Simulation summary

| compound | symmetry | case | method | remark | result |
|---|---|---|---|---|---|
| zinc-blende ZnS | F-43m | S on Zn's site, charge -1, C1 symmetry, local vibrational mode: the only one, mainly a stretch of S-S | DFT-r2SCAN | may depend on the cell's size and k-points | harmonic wavenumber 448 cm⁻¹; harmonic wavenumber ω for the ³⁴S-labeled defect (³⁴S replacing its own ³²S) 442 cm⁻¹; harmonic wavenumber (³⁴S in place of ³²S at an S 2.09 Å from the defect's S) 441 cm-1 |
| a-Si<sub>3</sub>N<sub>4</sub> with an areal density of 4.3 per nm² for NH<sub>2</sub> and 4.3 per nm² for NH | - | reaction Ru(chd)(CO)3 → Ru(chd)(CO)2* + CO (Ru(chd)(CO)3 = tricarbonyl(1,3-cyclohexadiene)ruthenium) at a full inhibitor layer of acetylacetone (enol) (bound by Hacac + NH2* → C5H7O2* + NH3; 3.4 per nm²), less one molecule per cell,, A = 1.16 nm² per cell | HSE06-D3(BJ)//r²SCAN+rVV10 | not checked against measurements; a lower path may exist; from a constrained structure, not a true saddle; its edge-sharing tetrahedra may be unusually reactive; one patch of a glass that a learned potential made; the slab has a lower form | apparent barrier (transition state vs. separated reactants) 1.77 eV; surface reaction barrier starting from the adsorbed state 2.53 eV; increase in TS energy caused by the inhibitor, relative to the uninhibited surface, each at its best site 0.97 eV |
| clean α-Al<sub>2</sub>O<sub>3</sub>(0001) surface | - | B atom (bonded to 3 Cl, and to O of the surface) of intact adsorbed BCl3, surface coverage 0.73 nm⁻² | r²SCAN+rVV10 | at best metastable, as a reacted form is lower; a bond of the surface opens | smallest bonded B–Cl distance 1.92 Å; maximum B–Cl bond length 2.00 Å; adsorbate–surface B–O bond length 1.39 Å; height above the topmost non-hydrogen atom of the adsorbate-free surface 1.7 Å |
| cluster of 2 cobalt atoms on a (100)-oriented Si<sub>0.5</sub>Ge<sub>0.5</sub> substrate whose (2×1) surface is passivated with one H per dimer atom | - | lowest-energy configuration found, surface reaction allowed | rev-vdW-DF2 | the same calculation in r2SCAN+rVV10 missed its lab check; it reacts with the surface, and a lower structure may well be missing | energy per atom relative to the bulk metal 1.26 eV; per-atom atomization energy of the supported cluster, to free atoms and the bare surface 3.91 eV |
| amorphous InGaZnO4 of low density (4.75 g/cm³) | - | In atom (bonded to 5 O at 2.09 to 2.22 Å) (the lower in coupling of 2 such), defect-free, quenched sample 2 | HSE06 on r²SCAN geometries | such values missed their lab check, which had only other elements; a learned potential made the glass | C_Q(¹¹⁵In) -125 MHz |
| clean Ru(0001) surface | - | C atom (bonded to 2 F and C, and to Ru of the surface; C-F 1.35 to 1.48 Å, C-C 1.50 Å, C-surface Ru 2.10 Å) of intact adsorbed hexafluorobutadiene, surface coverage 0.99 nm⁻² | RPBE ΔSCF on r²SCAN+rVV10 geometries | its lab check passed, but had no case like this | Fermi-referenced C 1s XPS binding energy calibrated to a single measured peak 287.11 eV |
| vapor-phase conversion of MoF6 to Mo(CH3N(CH3)NH)F5 by protonolysis with (CH3)2NNH2 (byproduct HF) | - | - | PW6B95-D3(BJ)//ωB97X-D3(BJ) | the same calculation in ωB97M-V missed its lab check on transition metals' reaction enthalpies | H(products) − H(reactants) at 298 K -62.1 kJ/mol |
| amorphous In-Ga-Zn oxide (In:Ga:Zn = 1:3:2) | - | Ga atom (bonded to 4 O at 1.80 to 1.89 Å) (the highest in coupling of 4 such), defect-free, quenched sample 4 | LAK on r²SCAN geometries | such values missed their lab check; a learned potential made the glass | ⁷¹Ga C_Q -12.1 MHz |
| amorphous In-Zn oxide (In:Zn = 1:3) | - | Zn atom (bonded to 4 O at 1.93 to 2.04 Å), defect-free, quenched sample 3 | LAK on r²SCAN geometries | such values missed their lab check; a learned potential made the glass | zinc-67 quadrupolar coupling C_Q 23.5 MHz |
| Ca and Zr co-doped wurtzite GaN (8.33% and 8.33% of cation sites, respectively) | - | (0001) thin film under +2% biaxial strain, one quasirandom Ga<sub>40</sub>Ca<sub>4</sub>Zr<sub>4</sub>N<sub>48</sub> supercell, monodomain state | DFT (LDA) | not checked against measurements | stiffness coefficient C11 274 GPa; stiffness coefficient C12 115 GPa; stiffness coefficient C13 104 GPa; stiffness coefficient C33 263 GPa; stiffness coefficient C44 83 GPa |
| Ge:Tl (Fd-3m, [Tl] = 6.8×10²⁰ cm⁻³, 1.56% of Ge sites) | - | periodic dopants in the neutral charge state, undoped r2SCAN lattice vectors, spin-orbit effects omitted, bottom of the conduction band taken at L | TASK on r²SCAN geometries | not checked against measurements; the band edge that is followed isn't the host's outermost in this method | calculated E<sub>g</sub> (undoped host) 0.785 eV |
| 3C-silicon carbide | - | Na replacing C (NaC) | DFT-HSE06 | - | q<sub>max</sub> (stable charge states) 3 e; lower limit of the stable charge states 0.00 e |